Calculated properties

ωB97X-D3(BJ) predicts that the reactant complex of the gas-phase addition Nb((CH3)3CN)(N(CH3)2)3 + N2H4 → Nb((CH3)3CNH)(N(CH3)2)3(NH2NH) (spin singlet) has an entropy at 298 K and 1 bar relative to the separated reactants of -162.3 J/(mol K) and a total Hirshfeld charge on the first reactant's atoms of -0.15 e.
ωB97X-D3(BJ) gives the reactant complex of the gas-phase abstraction Mo(N(CH3)2)4 + CH3 → Mo(CH3NCH2)(N(CH3)2)3 + CH4 (2S+1 = 2) an entropy at 298 K and 1 bar relative to the separated reactants of -154.9 J/(mol K), a Mo-C distance (additional bond between the two reactants) of 2.14 Å, a Mo-C Mayer bond order (additional bond between the two reactants) of 1.16, a total Hirshfeld charge on the first reactant's atoms of 0.18 e and a net spin population on the first reactant's atoms of 0.99.
ωB97X-D3(BJ) predicts that the encounter complex in the gas-phase protolytic reaction of WBr2F3 with HF yielding WBrF4 and HBr (2S+1 = 2) has an entropy at 298 K and 1 bar relative to the separated reactants of -136.0 J/(mol K), a total Hirshfeld charge on the first reactant's atoms of -0.15 e and a net spin population on the first reactant's atoms of 0.99.
ωB97X-D3(BJ) predicts that the product complex for the gas-phase protonolysis reaction TaF5 + HBr → TaBrF4 + HF (spin singlet) has an entropy at 298 K and 1 bar relative to the separated reactants of -124.4 J/(mol K) and a total Hirshfeld charge on the first reactant's atoms of -0.05 e.
ωB97X-D3(BJ) gives an intermediate of the gas-phase ligand exchange Ta(CH3)2Br3 + Al(CH3)3 → Ta(CH3)3Br2 + Al(CH3)2Br (singlet, with both the old and the new bonds) an entropy at 298 K and 1 bar relative to the separated reactants of -189.9 J/(mol K) and a total Hirshfeld charge on the first reactant's atoms of 0.07 e.
ωB97X-D3(BJ) gives the Nb(CH3)3Cl2···CH3 pre-reaction complex for gas-phase abstraction leading to Nb(CH3)3Cl + CH3Cl (2S+1 = 2) an entropy at 298 K and 1 bar relative to the separated reactants of -118.1 J/(mol K), a Nb-C distance (additional bond between the two reactants) of 3.15 Å, a Nb-C Mayer bond order (additional bond between the two reactants) of 0.17, a total Hirshfeld charge on the first reactant's atoms of -0.08 e and a net spin population on the first reactant's atoms of 0.12.
ωB97X-D3(BJ) predicts that the product adduct in the gas-phase ligand-exchange reaction of WO(CH3)Cl3 with Al(CH3)3 to give WO(CH3)2Cl2 and Al(CH3)2Cl (spin singlet) has an entropy at 298 K and 1 bar relative to the separated reactants of -197.7 J/(mol K), a Cl-Al distance (additional bond between the two reactants) of 2.29 Å, a Cl-Al Mayer bond order (additional bond between the two reactants) of 0.63 and a total Hirshfeld charge on the first reactant's atoms of 0.02 e.
ωB97X-D3(BJ) gives an intermediate of the gas-phase addition Mo((CH3)3CN)2Cl2 + BH3 → MoH(BH2NC(CH3)3)((CH3)3CN)Cl2 (spin multiplicity 1, containing both the breaking and the forming bonds) an entropy at 298 K and 1 bar relative to the separated reactants of -168.0 J/(mol K), a Mo-B distance (additional bond between the two reactants) of 2.50 Å, a Mo-B Mayer bond order (additional bond between the two reactants) of 0.16 and a total Hirshfeld charge on the first reactant's atoms of 0.31 e.
ωB97X-D3(BJ) gives the encounter complex in the gas-phase protolytic reaction of Ta(NH2)3F2 with NH3 yielding Ta(NH2)4F and HF (spin singlet) an entropy at 298 K and 1 bar relative to the separated reactants of -136.5 J/(mol K) and a total Hirshfeld charge on the first reactant's atoms of -0.26 e.
ωB97X-D3(BJ) predicts that the encounter complex in the gas-phase protolytic reaction of SnClF with HF yielding SnF2 and HCl (spin singlet) has an entropy at 298 K and 1 bar relative to the separated reactants of -118.9 J/(mol K) and a total Hirshfeld charge on the first reactant's atoms of -0.05 e.
ωB97X-D3(BJ) predicts that the Al(CH3)2Cl···GeH3 pre-reaction complex for gas-phase abstraction leading to Al(CH3)2 + GeH3Cl (2S+1 = 2) has an entropy at 298 K and 1 bar relative to the separated reactants of -133.4 J/(mol K), a Al-Ge distance (additional bond between the two reactants) of 2.77 Å, a Al-Ge Mayer bond order (additional bond between the two reactants) of 0.35, a total Hirshfeld charge on the first reactant's atoms of -0.17 e and a net spin population on the first reactant's atoms of 0.32.
ωB97X-D3(BJ) predicts that the RhH(CO)4···NH2 pre-reaction complex for gas-phase abstraction leading to Rh(CO)4 + NH3 (2S+1 = 2) has an entropy at 298 K and 1 bar relative to the separated reactants of -102.9 J/(mol K), a total Hirshfeld charge on the first reactant's atoms of 0.01 e and a net spin population on the first reactant's atoms of 0.04.
ωB97X-D3(BJ) predicts that the reactant complex of the gas-phase abstraction Ru(CH2CHCH2)2(cod) + OH → Ru(cyclo[CH2CH2CHCHCH2CHCHCH])(CH2CHCH2)2 + H2O (doublet; cod: 1,5-cyclooctadiene) has an entropy at 298 K and 1 bar relative to the separated reactants of -99.1 J/(mol K), a total Hirshfeld charge on the first reactant's atoms of -0.02 e and a net spin population on the first reactant's atoms of 0.03.
ωB97X-D3(BJ) predicts that the reactant complex of the gas-phase protolysis SnCl2 + PH3 → Sn(PH2)Cl + HCl (singlet) has an entropy at 298 K and 1 bar relative to the separated reactants of -134.6 J/(mol K) and a total Hirshfeld charge on the first reactant's atoms of -0.25 e.
ωB97X-D3(BJ) predicts that the reactant complex of the gas-phase protolysis Si(OCH3)2(OH)2 + H2O → Si(OCH3)(OH)3 + CH3OH (singlet) has an entropy at 298 K and 1 bar relative to the separated reactants of -137.1 J/(mol K) and a total Hirshfeld charge on the first reactant's atoms of -0.03 e.
ωB97X-D3(BJ) predicts that the product adduct in the gas-phase ligand-exchange reaction of MoF5 with AlI3 to give MoF4I and AlFI2 (2S+1 = 2) has an entropy at 298 K and 1 bar relative to the separated reactants of -176.9 J/(mol K), a Mo-I distance (additional bond between the two reactants) of 2.84 Å, a Mo-I Mayer bond order (additional bond between the two reactants) of 0.71, a F-Al distance (additional bond between the two reactants) of 1.77 Å, a F-Al Mayer bond order (additional bond between the two reactants) of 0.65 and a total Hirshfeld charge on the first reactant's atoms of -0.25 e.